## clean Mo(110), inhibitor layer of 1-octanethiol (bound by OctSH → C8H17S* + ½ H2), surface cell area 1.54 nm²
rev-vdW-DF2//r2SCAN+rVV10 results
remark: r2SCAN+rVV10 missed its lab check on layers' densities and losses
stepwise reaction energy per added molecule for a coverage increase from 0 to 0.7 molecules/nm²: -3.21 eV
stepwise reaction energy per added molecule for a coverage increase from 0.7 to 1.3 molecules/nm²: -3.27 eV
stepwise reaction energy per added molecule for a coverage increase from 1.3 to 2 molecules/nm²: -2.88 eV
stepwise reaction energy per added molecule for a coverage increase from 2 to 2.6 molecules/nm²: -2.63 eV
stepwise reaction energy per added molecule for a coverage increase from 2.6 to 3.3 molecules/nm²: -2.74 eV
stepwise reaction energy per added molecule for a coverage increase from 3.3 to 3.9 molecules/nm²: -3.29 eV

## Ge (germanium), Ge<sub>i</sub>, lowest-energy structure taken separately for each charge
HSE06 results
isotropic elastic dipole in charge state +2 with the Fermi level at the VBM (positive for lattice expansion): 11.1 eV

## N substituting for one Rh atom at a depth of 3.7 Å in Rh(100), off-site relaxation of N
rev-vdW-DF2 results
remark: this method missed its lab check on pure metals
substitutional incorporation energy (N source: gaseous NH<sub>3</sub> minus 3/2 H<sub>2</sub>, Rh sink: crystalline Rh): 3.60 eV

## N adlayer on the mixed Al/Ni-terminated NiAl(110) surface, supercell area of 0.94 nm²
rev-vdW-DF2 results
remark: the surface itself rearranges; at best metastable in rev-vdW-DF2
work function at an adsorbate density of 12.8 nm⁻²: 4.88 eV
mean Bader partial charge summed over each adsorbate, at 12.8 adsorbates per square nanometer: -1.81 e
work function at an adsorbate density of 13.8 nm⁻²: 4.87 eV

## the transition state of the gas-phase reaction Ru(C2H5)Cp(CO) + SiH(OSiH3)3 → RuH(Si(OSiH3)3)(C2H5)Cp(CO), singlet path; second reactant: a molecular model of a hydride; surface modeled: silica
ωB97X-D3(BJ) results
H-Si distance (breaking bond): 1.47 Å
H-Si Mayer bond order (breaking bond): 0.93
r_Ru–H (forming bond): 2.66 Å
Mayer bond order of the forming Ru-H bond: 0.04
r_Ru–Si (forming bond): 3.45 Å
Mayer bond order of the forming Ru-Si bond: 0.06

## amorphous indium gallium zinc oxide with an atomic ratio of In:Ga:Zn = 1:2:1, 10 O atoms (those within 4 Å of the defect) at interstitial H (charge -1; as H on metal; nearest metals Ga at 1.5 Å, Ga at 2.7 Å, In at 2.8 Å, Ga at 3.0 Å and Ga at 3.0 Å)
r2SCAN results
remark: not checked against measurements; a learned potential made the glass; usually not the lowest form at this charge; includes a lasting rearrangement of the glass; without the cell's charged background, about 0.2 eV higher per unit of positive charge
average initial-state O 1s BE shift vs. the same atoms in the defect-free cell: -0.01 eV

## Si (elemental silicon), Nb<sub>Si</sub>, charge state +1, off-center Nb, free-carrier scattering neglected, defect concentration 1×10²⁰ cm⁻³
HSE06 (partly with r2SCAN force constants) + T-matrix and Boltzmann transport results
remark: the same calculation in r2SCAN missed its lab check on dopants that give free carriers; from a small supercell, whose images affect the defect strongly
lattice contribution to thermal conductivity at 300 K including boundary scattering with L<sub>b</sub> = 20 nm: 11.4 W/(m K)
lattice contribution to thermal conductivity at 300 K including boundary scattering with L<sub>b</sub> = 100 nm: 19.4 W/(m K)
lattice contribution to thermal conductivity at 300 K including boundary scattering with L<sub>b</sub> = 1000 nm: 29.9 W/(m K)

## Cu substituting for Al at the asymmetric 31° grain boundary (-5 -3 4)/(-3 2 1) in θ-CuAl2, antisites at 3.63 at./nm² in the lowest-energy distribution found
LAK + Landauer transport results
remark: the same calculation in r2SCAN missed its lab check on pure metals' clean boundaries
RA: 1.16 fΩ m²
mean probability of electron backscattering into the (-5 -3 4) grain for incidence from that grain: 52.7 %
mean probability of electron backscattering into the (-3 2 1) grain for incidence from that grain: 51.2 %
Landauer–Büttiker conductance per unit area: 0.4466 ×10¹⁵ S/m²

## gas-phase dissociative ionization e⁻ + Ru(CO)3(PMe3) → Ru(CO)2(PMe3)⁺ + CO + 2 e⁻
B2GP-PLYP-D3(BJ)//ωB97X-D3(BJ) results
remark: not checked against measurements
thermodynamic threshold energy at 0 K: 8.68 eV

## gaseous GeCl3(NH2)⁺, doublet, cation of: aminotrichlorogermane
ωB97X-D3(BJ) results
energy of zero-point vibrations: 0.785 eV
lowest harmonic frequency: 78 cm-1
highest harmonic vibrational frequency: 3541 cm-1

## the gas-phase reaction Si(SiMe3)F3 → SiF3 + SiMe3
a collision-limit estimate on ωB97M-V//PBE0-D3(BJ) results
remark: not checked against measurements
upper bound on log10(k∞/s⁻¹) at 200 °C: -21.7
upper bound on log10(k∞/s⁻¹) at 300 °C: -14.6
upper bound on log10(k∞/s⁻¹) at 400 °C: -9.6

## a-Al<sub>2</sub>O<sub>3</sub> (7.2 OH/nm²), reaction SiPh(OMe)3 → SiPh(OMe)2* + OMe* (SiPh(OMe)3 = trimethoxy(phenyl)silane), surface cell area 2.22 nm²
rev-vdW-DF2//r2SCAN+rVV10 results
remark: r2SCAN+rVV10 missed its lab check on barriers; one patch of a glass that a learned potential made; the slab has a lower form
activation barrier from the adsorbed state: 1.08 eV
transition-state energy relative to the separated reactants: -0.40 eV

## an O vacancy near the interface of Al2O3 on cation-terminated In0.5Ga0.5As(001), 5.8 Å into the amorphous Al2O3 from interface 2, the lower cation-terminated (001) face of In0.5Ga0.5As against Al2O3, at a site bonded to 3 Al, Fermi level at the VBM of In0.5Ga0.5As, against O2 molecules
r2SCAN results
remark: one site in one model; a nearby site is lower; a lower state of another sort isn't counted; not converged with the cell's size; a lower structure may be missing; not checked against measurements
defect formation energy in charge state +2: 6.06 eV

## zincblende boron monophosphide in F-43m, Ru<sub>B</sub>, q = +1, no scattering by free electrons or holes
r2SCAN + T-matrix and Boltzmann transport results
remark: this method missed its lab check on dopants that give free carriers
lattice thermal conductivity (LTC) with 1 × 10^17 defects/cm^3 at T = 300 K: 465 W/(m K)
300 K lattice thermal conductivity at a defect density of 1E18 cm-3: 426 W/(m K)
lattice thermal conductivity κ<sub>l</sub> (300 K, 1e19 defects/cm³): 317 W/(m K)
phonon thermal conductivity at 300 K and a defect density of 1 × 10²⁰ cm⁻³: 147 W/(m K)
300 K lattice thermal conductivity at a defect density of 1E21 cm-3: 44.3 W/(m K)

## beta-trisilicon tetranitride in P6<sub>3</sub>/m, Ge<sub>N</sub>, charge +2, spin 1/2, on the N site with 3 Si at a mean 1.73 Å, about C1 symmetry, nucleus: Si with 3 N at 1.68 to 1.70 Å and 1 Ge at 2.35 Å, 2.35 Å from the atom with the most spin
r2SCAN on HSE06 geometries results
remark: this charge is never the stable one
site spin magnetisation (Voronoi-cell integration): 0.141 electrons

## a Si dangling bond (backed by two N and one O) with Sb in place of the Si near the interface of SiO2 on Si3N4, 0.7 Å into the amorphous Si3N4 from interface 2
TASK results
remark: one site in one model; the same calculation in HSE06 missed its lab check
thermodynamic transition level ε(0/-1) relative to the valence band maximum of amorphous Si<sub>3</sub>N<sub>4</sub>: 2.48 eV
thermodynamic transition level ε(-1/-2) relative to the valence band maximum of amorphous Si<sub>3</sub>N<sub>4</sub>: 3.17 eV

## alpha-cristobalite SiO<sub>2</sub> (101) surface, single silanol coverage 4.9 /nm², reaction O-MoOCl3* + H2O → O-MoOCl2(OH)* + HCl (co-reactant's ligand exchange; following O-H* + MoOCl4 → O-MoOCl3* + HCl; the grafted Mo is bonded to one O of the surface), 1.63 nm² supercell
HSE06-D3(BJ)//r2SCAN+rVV10 results
remark: not checked against measurements
adsorption energy before reaction (negative if bound): -0.85 eV
overall reaction energy, from separated reactants to separated products: 0.31 eV
energy of reaction from isolated reactants to isolated products, at the best site identified: -0.04 eV
reaction energy ΔE, separated reactants → adsorbed products (before desorption): -0.22 eV
energy required to desorb the gaseous product: 0.53 eV

## SO2 adsorbed on hydroxylated anatase TiO2(001), with 4.7 terminal OH per nm², coverage 0.78 per nm², intact
r2SCAN+rVV10 results
remark: the real surface's reconstruction is left out
O-H(surf)···O hydrogen bond length (shortest, H···O): 1.96 Å
largest change in S–O bond distance upon adsorption: 0.007 Å

## layered hexagonal (held flat) ZnO, stress-free
r2SCAN+rVV10 results
remark: not checked against measurements
total energy difference with respect to the wurtzite phase: 107.6 meV per formula unit

## gaseous V(OiPr)2⁺, triplet, cation of: diisopropoxovanadium
r2SCAN-D4//ωB97X-D3(BJ) results
remark: the singlet is spin-contaminated, so the true gap is probably about twice this
singlet–triplet splitting ΔE<sub>ST</sub> (singlet minus triplet, no ZPE): 0.15 eV

## pair of neutral Sc and Te atoms in vacuum, lowest state identified, atoms colliding head-on, vs. initial relative kinetic energy
scalar-relativistic Hartree-Fock results
remark: not checked against measurements
distance of closest approach r<sub>0</sub> at E = 1000 eV: 0.610 Å
distance of closest approach r<sub>0</sub> at E = 3000 eV: 0.4206 Å

## clean Pt(111), one impact of a neutral 14.3 eV Xe atom, projectile launched 45° from the normal, aimed to miss one top-layer platinum atom by 1.30 Å and another by 0.93 Å, 0 K substrate
r2SCAN molecular dynamics results
remark: one trajectory, not a mean
residual kinetic energy of the retained atoms when the run ends at 340 fs: 2.74 eV
rise in the system's potential energy when the run ends at 340 fs: 1.92 eV
dissipated energy E<sub>diss</sub> from damping that mimics the surrounding solid (end of run, 340 fs): 2.11 eV

## cubic RuAl (ruthenium monoaluminide) in Pm-3m, (2 -1 1) face, unreconstructed, vicinal to Al-ended (100), second lowest-energy edge termination in PBEsol at midway chemical potentials, whose least coordinated atom is Al with 4 neighbours, with 1 more Al atom per period than the crystal and its terraces would have
RPBE on rescaled PBEsol geometries results
remark: not checked against measurements
E<sub>vac</sub> − E<sub>F</sub>: 4.0 eV

## clean (001) surface of C54-TiSi<sub>2</sub>, reaction HfCp2Me2 → Hf(C5H5)2Me* + Me* (with further changes of bonds; HfCp2Me2 = bis(cyclopentadienyl)dimethylhafnium), surface cell area 1.57 nm²
RPBE//r2SCAN+rVV10 results
remark: r2SCAN+rVV10 missed its lab check on barriers; a lower path may exist; a lower, reacted state exists; the slab has a lower form
activation barrier from the adsorbed state: 1.03 eV

## CHC(a) → CH(a) + C(a), Al<sub>3</sub>Ta(110), Al termination
rev-vdW-DF2 results
remark: the saddle has no imaginary mode on a rigid slab
breaking C–C bond length in the transition state: 2.27 Å
net atomic Bader charges summed over the adsorbate in the transition state: -3.46 e
ZPVE correction to the forward barrier height: -0.05 eV

## monoclinic ZrO2 in P21/c, C on O's site next to Si on Zr's site, charge -2, on the O site with 4 Zr at 2.15 to 2.27 Å, atom: Si with 3 O at 1.67 to 1.71 Å and 1 C at 1.81 Å, part of the defect
r2SCAN ΔSCF results
remark: such values missed their lab check; the frozen core may make Si's shifts 10 to 20% too large
Si 2p BE shift referenced to the silicon-on-zirconium defect with charge 0: -1.77 eV
Si 2p BE shift due to initial-state effects, relative to the Si-on-Zr defect at q = 0: -1.37 eV
Si 2p XPS shift due to final-state effects (referenced to silicon substituting for zirconium in the 0 charge state): -0.40 eV

## the gas-phase dissociation CF3SF5 → SF5 + CF3, parent molecule: trifluoromethylsulfur pentafluoride
ωB97M-V//ωB97X-D3(BJ) results
remark: not checked against measurements
dissociation energy at 0 K: 2.81 eV

## elementary step NH<sub>3</sub>(ads) + Cl(ads) → NH<sub>2</sub>(ads) + HCl(ads) on the Al-terminated (110) surface of Al<sub>3</sub>Ti
harmonic transition-state theory on rev-vdW-DF2 results
remark: this method missed its lab check on barriers
log10 k<sub>b</sub> (s⁻¹ per site, unit coverages) at 300 °C: 8.1

## amorphous WO<sub>3</sub> with 4.1 OH/nm² (model of the native oxide on W), reaction O-H* + HfCl4 → O-HfCl3* + HCl at a full inhibitor layer of acetic acid (bound by AcOH + OH* → C2H3O2* + H2O; 3.4 per nm²), less one molecule per cell,, surface cell area 1.46 nm²
optB88-vdW//r2SCAN+rVV10 results
remark: not checked against measurements; one patch of a glass that a learned potential made
transition-state energy relative to the separated reactants: -0.56 eV
ΔE<sub>TS</sub>, inhibited minus uninhibited surface, each at its best site: 0.22 eV
E(adsorbed products) − E(separated reactants): -0.60 eV

## the aqueous oxidation of the Ga-P bond of Ga(OH)2(H2O)-PH2 (a cluster model of GaP) by Br2, 3 further explicit waters, etchant at 1 mol/L, multistep oxidation
ωB97M-V/SMD//B3LYP-D4 results
remark: this method missed its lab check; no saddle was found, so a constrained structure stands in for it; includes the metal's uptake of water; the metal may hold too few waters
Gibbs energy at 25 °C of the second transition state, where the phosphorus–bromine bond forms, referenced to infinitely separated reactants: -135.4 kJ/mol

## interstitial H near the interface of amorphous HfO2 on amorphous Al2O3, 2.3 Å into the amorphous HfO2 from interface 2, bonded to 1 O at charge +1, bonded to 2 Hf at charge -1
r2SCAN results
remark: one site in one model; a metastable level in HSE06; the H stays a proton, with its electrons on the stack's own atoms; its depth differs with its charge; the same calculation in HSE06 missed its lab check
thermodynamic transition level ε(0/-1) relative to the valence band maximum of amorphous HfO<sub>2</sub>: 1.69 eV

## Ru(0001) with a 0.25 ML p(2×2) O overlayer in hcp hollow sites, reaction SiH3(NiPr2) → SiH3* + NiPr2* (dissociative adsorption), 1.01 nm² supercell
r2SCAN+rVV10 results
remark: not checked against measurements; other bonds change too
ΔE<sub>rxn</sub> from the separated reactants to the product: -1.25 eV